{"compound": "Bi₅SbS₄Te₅", "space_group": "Cm", "system": "2D sheet, 2 layers", "method": "SG4", "E_vac − E_VBM [eV]": 5.49}
{"compound": "LiCs₂Sb (010)", "space_group": "Cmcm", "system": "21.8 Å film", "method": "HISS", "E_vac − E_VBM [eV]": 2.74}
{"compound": "Rb2CuTaS4", "space_group": "Fddd", "system": "(100) surface, 5.5 Å film", "method": "r2SCAN meta-GGA", "E_vac − E_VBM [eV]": 4.43}
{"compound": "ordered Ga₀.₂Al₀.₈P₀.₂Sb₀.₈ (100)", "space_group": "Imm2", "system": "8.5 Å film", "method": "DFT (PBEsol)", "E_vac − E_VBM [eV]": 5.00}
{"compound": "ZrP₂O₆F₂", "space_group": "P3̄m1", "system": "2D sheet, 1 layer", "method": "DFT-LDA", "E_vac − E_VBM [eV]": 8.20}
{"compound": "CdHgSeTe", "space_group": "Pmc21", "system": "(110) surface, 7.7 Å film", "method": "r2SCAN meta-GGA", "E_vac − E_VBM [eV]": 5.52}
{"compound": "barium metaniobate (100)", "space_group": "Pbam", "system": "6.1 Å film", "method": "DFT (PBEsol)", "E_vac − E_VBM [eV]": 5.77}
{"compound": "TiCaSb₂ (112̄0)", "space_group": "R3m", "system": "4.0 Å film", "method": "MGGAC", "E_vac − E_VBM [eV]": 4.84}
{"compound": "AuBa₂O₂I (112̄0)", "space_group": "R3̄m", "system": "10.8 Å film", "method": "HSE06 hybrid DFT", "E_vac − E_VBM [eV]": 4.67}
{"compound": "ZrSe2I2", "space_group": "C2/m", "system": "sheet, 2 layers", "method": "HSE06+D3", "E_vac − E_VBM [eV]": 6.32}
{"compound": "LaBrI₂", "system": "substitutional S impurity at the Br site in a sheet, 1 in 8", "method": "r2SCAN meta-GGA", "E_vac − E_VBM [eV]": 6.60}
{"compound": "Li₂RbF₃ (100)", "space_group": "I4/mmm", "system": "7.7 Å film", "method": "DFT (PBEsol)", "E_vac − E_VBM [eV]": 6.88}